harmonic transition-state theory on r2SCAN+rVV10//rev-vdW-DF2 gives the reaction SiH3N(CH3)2* → N(CH3)2* + SiH3* on Si-terminated tetragonal MoSi2(112) precovered with 8.1 CO per nm² (1.24 nm² cell) (remark: the same calculation in rev-vdW-DF2 missed its lab check on clean surfaces' barriers; the surface itself rearranges; the layer rearranges into a lower form than its reference; the layer has a lower arrangement that the search missed; counts from the reactant's rearranged layer; the top may be too high, as its layer is in a higher form than the reactant's; may include a further rebuilding of the surface; may be too fast, as any rise to the separated fragments isn't counted) a log10 of the forward rate constant in s⁻¹ (200 °C) of -14.3, a log10 of the forward rate constant in s⁻¹ (300 °C) of -10.0 and a log10 of the forward rate constant in s⁻¹ (400 °C) of -7.0. harmonic transition-state theory on r2SCAN+rVV10//rev-vdW-DF2 predicts that the reaction HCOOH* → COOH* + H* on Ir(100) (remark: the same calculation in rev-vdW-DF2 missed its lab check on barriers) has a log10 of the forward rate constant in s⁻¹ (200 °C) of 9.1, a log10 of the forward rate constant in s⁻¹ (300 °C) of 9.7, a log10 of the forward rate constant in s⁻¹ (400 °C) of 10.1, a log10 of the backward rate constant in s⁻¹ (300 °C, per site at unit coverages) of -0.4 and a log10 of the reaction probability per collision from the gas (300 °C) of 0.0. harmonic transition-state theory on RPBE//rev-vdW-DF2 predicts that SiH₃N(CH₃)₂* dissociation to SiH₂N(CH₃)₂* + H* on the Ru/Si termination of CsCl-type RuSi(110), Si-precovered at 14.4 nm⁻² (slab cell with a surface area of 0.97 nm²) (remark: the surface itself rearranges; may be too fast, as any rise to the separated fragments isn't counted; the reactant is unbound in this method, so this means little) has a log10 of the forward rate constant in s⁻¹ (200 °C) of 6.1, a log10 of the forward rate constant in s⁻¹ (300 °C) of 7.3 and a log10 of the forward rate constant in s⁻¹ (400 °C) of 8.1. harmonic transition-state theory on optB88-vdW//rev-vdW-DF2 gives the reaction Ti(N(CH3)2)2Cl2* → Ti(N(CH3)2)2Cl* + Cl* on Al-terminated Al3Ti(110) precovered with 17.1 H per nm² (slab cell with a surface area of 1.4 nm²) (remark: the same calculation in rev-vdW-DF2 missed its lab check on clean surfaces' barriers; the layer rearranges into a higher form than its reference, and a lower one may exist; the barrier may be far too high, as the path may not begin at the reactant's lowest pose; the search may have missed a lower arrangement of the layer; may be too fast, as any rise to the separated fragments isn't counted) a log10 of the forward rate constant in s⁻¹ (200 °C) of 8.3, a log10 of the forward rate constant in s⁻¹ (300 °C) of 9.3 and a log10 of the forward rate constant in s⁻¹ (400 °C) of 10.1. harmonic transition-state theory on RPBE//rev-vdW-DF2 gives the reaction Rh(hfac)(CO)2* → Rh(CO)2* + hfac* on Rh(111) precovered with 5.7 CO per nm² (1.57 nm² cell, hfac: hexafluoroacetylacetonate) (remark: the barrier may be too high, as the path starts above the reactants' lowest state; may be too fast, as any rise to the separated fragments isn't counted; the reactant is unbound in this method, so this means little) a log10 of the forward rate constant in s⁻¹ (200 °C) of 1.7, a log10 of the forward rate constant in s⁻¹ (300 °C) of 3.6 and a log10 of the forward rate constant in s⁻¹ (400 °C) of 4.9. harmonic transition-state theory on rev-vdW-DF2 gives *CH₃NC(CH₃)N → *CH₃NC(CH₂)N + *H on NiAl(100) (Al-terminated) (remark: this method missed its lab check on barriers) a log10 of the forward rate constant in s⁻¹ (200 °C) of 2.2, a log10 of the forward rate constant in s⁻¹ (300 °C) of 4.0, a log10 of the forward rate constant in s⁻¹ (400 °C) of 5.3 and a log10 of the backward rate constant in s⁻¹ (300 °C, per site at unit coverages) of -1.0. harmonic transition-state theory on rev-vdW-DF2 gives the reaction Co(tmeda)Cl2* → Co(CH3N(CH2)CH2CH2N(CH3)CH3)Cl2* + H* on Co/Si-terminated CoSi(100) precovered with 10.2 H per nm² (1.56 nm² cell, tmeda: tetramethylethylenediamine) (remark: this method missed its lab check on clean surfaces' barriers; may be too fast, as any rise to the separated fragments isn't counted) a log10 of the forward rate constant in s⁻¹ (200 °C) of -4.9, a log10 of the forward rate constant in s⁻¹ (300 °C) of -1.7, a log10 of the forward rate constant in s⁻¹ (400 °C) of 0.5 and a log10 of the reaction probability per collision from the gas (300 °C, if the layer doesn't block it) of -10.6. harmonic transition-state theory on rev-vdW-DF2 gives the reaction Al(N(CH3)2)3* → Al(N(CH3)2)2* + N(CH3)2* on Al/Sc-terminated Al3Sc(111) precovered with 7.9 Br per nm² (2.03 nm² cell) (remark: this method missed its lab check on clean surfaces' barriers; the surface itself rearranges; the layer rearranges into a higher form than its reference, and a lower one may exist; only an estimate, as no saddle converged; may be too fast, as any rise to the separated fragments isn't counted) a log10 of the forward rate constant in s⁻¹ (200 °C) of -10.4, a log10 of the forward rate constant in s⁻¹ (300 °C) of -6.7, a log10 of the forward rate constant in s⁻¹ (400 °C) of -4.1 and a log10 of the reaction probability per collision from the gas (300 °C, if the layer doesn't block it) of -17.8. harmonic transition-state theory on optB88-vdW//rev-vdW-DF2 predicts that the elementary step Pt(cyclo[CCHCHCHCH])(ads) → Pt(ads) + cyclo[CCHCHCHCH](ads) on the Pt(111) surface (remark: the same calculation in rev-vdW-DF2 missed its lab check on barriers; an adsorbate's ring lies on the surface, and has nearly left its metal; the saddle has no imaginary mode on a rigid slab) has a log10 of the forward rate constant in s⁻¹ (200 °C) of 3.5, a log10 of the forward rate constant in s⁻¹ (300 °C) of 5.2 and a log10 of the forward rate constant in s⁻¹ (400 °C) of 6.4. harmonic transition-state theory on r2SCAN+rVV10//rev-vdW-DF2 gives the reaction RuCp2* → Ru(Cp)* + (Cp)* on Al-terminated RuAl(100) precovered with 16.1 H per nm² (slab cell with a surface area of 1.61 nm²) (remark: the same calculation in rev-vdW-DF2 missed its lab check on clean surfaces' barriers; the saddle is mainly another motion than the bond's breaking; may be too fast, as any rise to the separated fragments isn't counted) a log10 of the forward rate constant in s⁻¹ (200 °C) of -4.0, a log10 of the forward rate constant in s⁻¹ (300 °C) of -1.2 and a log10 of the forward rate constant in s⁻¹ (400 °C) of 0.8. harmonic transition-state theory on r2SCAN+rVV10//rev-vdW-DF2 predicts that the elementary step SiH₂N(C(CH₃)(NCH₃))(CH₃)* → SiH₂* + Me-amd* on Ni/Si-terminated NiSi(010), axis setting b < a < c (Me-amd: N,N'-dimethylacetamidinate) (remark: the same calculation in rev-vdW-DF2 missed its lab check on barriers) has a log10 of the forward rate constant in s⁻¹ (200 °C) of 8.0, a log10 of the forward rate constant in s⁻¹ (300 °C) of 8.9, a log10 of the forward rate constant in s⁻¹ (400 °C) of 9.5 and a log10 of the backward rate constant in s⁻¹ (300 °C, per site at unit coverages) of 0.7. harmonic transition-state theory on optB88-vdW//rev-vdW-DF2 predicts that the reaction Hf(NH3)Cp2Cl2* → Hf(HCl)(NH2)Cp2Cl* on Hf/N-terminated HfN(100) (remark: the same calculation in rev-vdW-DF2 missed its lab check on barriers; the barrier may be far too high, as the path may not begin at the reactant's lowest pose; only an estimate, as no saddle converged) has a log10 of the forward rate constant in s⁻¹ (200 °C) of -7.1, a log10 of the forward rate constant in s⁻¹ (300 °C) of -3.5 and a log10 of the forward rate constant in s⁻¹ (400 °C) of -1.0.